DFT results

According to DFT-r2SCAN, NbRhSi (210) (Pnma, No. 62) has a workfunction of 4.63 eV.
At the DD-RSH-CAM with spin-orbit coupling level, Ca₂La₂MgTi₃O₁₂ (P1, No. 1) shows a calculated energy by which the lowest direct gap exceeds the band gap with the DD-RSH-CAM functional of 0.00 eV.
According to DFT-r2SCAN, Ga₂TeSe₂ (110) (I4₁md, No. 109) (remark: on (110), next to Ga and Se) has a r2SCAN activation energy for H₂ dissociation from the gas phase of 0.92 eV, a r²SCAN transition state energy for dissociative chemisorption of H₂ of 0.92 eV and an adsorption energy ΔE_ads of H₂ dissociated into neighboring fragments, calculated with r2SCAN of 0.13 eV.
According to DFT-r2SCAN, Ge₁₅RuTe₈Se₈ (03-2) (P1, No. 1) (remark: may be polar) has a surface formation energy of 0.24 J m-2.